{"formula": "platinum dialuminide", "sg": "Fm-3m", "case": "P at a vacancy trap on the Al sublattice", "xc": "r2SCAN+rVV10 on rescaled r2SCAN geometries", "remark": "not checked against measurements; the lowest interstitial has a host atom off its site, which may take a high barrier to reach; in the undisturbed crystal it would dissolve less, bind to vacancies much more strongly and perhaps move faster", "base-10 logarithm of the number of vacancies per host atom needed to bind half of the phosphorus atoms at 100 °C": -21.3, "base-10 logarithm of the number of vacancies per host atom needed to bind half of the phosphorus atoms at 400 °C": -11.6, "base-10 logarithm of the number of vacancies per host atom needed to bind half of the phosphorus atoms at 800 °C": -7.1}
{"formula": "niobium trialuminide", "sg": "I4/mmm", "case": "P at a vacancy trap on the Nb sublattice", "xc": "r2SCAN+rVV10 on rescaled r2SCAN geometries", "remark": "not checked against measurements", "base-10 logarithm of the number of vacancies per host atom needed to bind half of the phosphorus atoms at 100 °C": -51.5, "base-10 logarithm of the number of vacancies per host atom needed to bind half of the phosphorus atoms at 400 °C": -28.7, "base-10 logarithm of the number of vacancies per host atom needed to bind half of the phosphorus atoms at 800 °C": -18.1}
{"formula": "zirconium disilicide", "sg": "Cmcm", "case": "P at a vacancy trap on the Zr sublattice", "xc": "r2SCAN+rVV10 on rescaled r2SCAN geometries", "remark": "not checked against measurements", "base-10 logarithm of the number of vacancies per host atom needed to bind half of the phosphorus atoms at 100 °C": -33.9, "base-10 logarithm of the number of vacancies per host atom needed to bind half of the phosphorus atoms at 400 °C": -18.9, "base-10 logarithm of the number of vacancies per host atom needed to bind half of the phosphorus atoms at 800 °C": -11.9}
{"formula": "titanium carbide", "sg": "Fm-3m", "case": "P at a vacancy trap on the C sublattice", "xc": "r2SCAN+rVV10 on rescaled r2SCAN geometries", "remark": "not checked against measurements; the lowest interstitial has a host atom off its site, which may take a high barrier to reach; in the undisturbed crystal it would dissolve less, bind to vacancies more strongly and perhaps move faster", "base-10 logarithm of the number of vacancies per host atom needed to bind half of the phosphorus atoms at 100 °C": -54.3, "base-10 logarithm of the number of vacancies per host atom needed to bind half of the phosphorus atoms at 400 °C": -29.6, "base-10 logarithm of the number of vacancies per host atom needed to bind half of the phosphorus atoms at 800 °C": -18.1}